First-principles data

crystal; symmetry; case; method; remark; formation energy [eV]
orthorhombic silicon(IV) selenide; -; neutral vacant Se site (Va(Se)), 36-atom host supercell, Si-rich regime; r2SCAN+D3(BJ); -; 1.59
Al3 As1 In1 P1 Sb2; Pmm2; neutral In-on-P antisite (In(P)), 32-atom cell, chemical potentials of the pure elements; revTPSS; doubtful: it includes the strain energy of another functional's geometry; 2.53
Cu2Al3; P-3m1; neutral Cu vacancy, 30-atom cell, Al-rich; PET-MAD-S 1.6 (machine-learned potential); -; 0.46
face-centered cubic iridium; -; neutral O interstitial (O(i)), 27-atom cell, chemical potentials of the pure elements; r2SCAN meta-GGA; doubtful; 4.97
Heusler LiPd2Ge; -; neutral vacant Ge site (Va(Ge)), 32-atom cell, chemical potentials of the pure elements; DFT-LDA; doubtful: it includes the strain energy of another functional's geometry; 2.70
TiNb4CN4; C2/m; neutral C interstitial, 30-atom cell, from the pure elements; SCAN; doubtful: it includes the strain energy of another functional's geometry; 4.56
Ge5 N8 Si1; I-4; neutral O interstitial (O(i)), 28-atom cell, chemical potentials of the pure elements; r2SCAN meta-GGA; -; 1.25
Ge1 Hf1 O8 Sn1 Zr1; I-4; neutral H interstitial (H(i)), 24-atom cell, chemical potentials of the pure elements; PET-OMat-S (machine-learned potential); -; 2.92
Ca1 Mg1 O4; P21/c; neutral Ca-on-Mg antisite (Ca(Mg)), 24-atom cell, chemical potentials of the pure elements; MACE-MPA-0 (machine-learned potential); -; -0.55
Ge3 O8 Si1; Immm; neutral vacant O site (Va(O)) (site 2 of 3), 36-atom cell, chemical potentials of the pure elements; r2SCAN meta-GGA; -; 5.07
Al4 As5 Ga1; Imm2; neutral As-on-Al antisite (As(Al)) (site 2 of 2), 30-atom cell, chemical potentials of the pure elements; PBE+D3(BJ); doubtful: it includes the strain energy of another functional's geometry; 2.09
Hf1 N5 Ti4; R-3m; neutral vacant Ti site (Va(Ti)) (site 1 of 2), 40-atom cell, chemical potentials of the pure elements; r2SCAN meta-GGA; -; 3.50
Ge1 Sb2 Se4; R3m; neutral Se-on-Ge antisite (Se(Ge)), 28-atom cell, chemical potentials of the pure elements; rev-vdW-DF2; -; 1.19
Hg4 Se1 Te3; P-43m; neutral Se-on-Te antisite (Se(Te)), 32-atom cell, chemical potentials of the pure elements; DFT (PBEsol); -; -0.08
Nb1 S4 W1; R3m; neutral vacant W site (Va(W)), 24-atom cell, chemical potentials of the pure elements; vdW-DF; doubtful: it includes the strain energy of another functional's geometry; 5.33
N3 Ti1 Zr2; P2/m; neutral vacant Zr site (Va(Zr)) (site 3 of 3), 24-atom cell, chemical potentials of the pure elements; MACE-MPA-0 (machine-learned potential); -; 3.55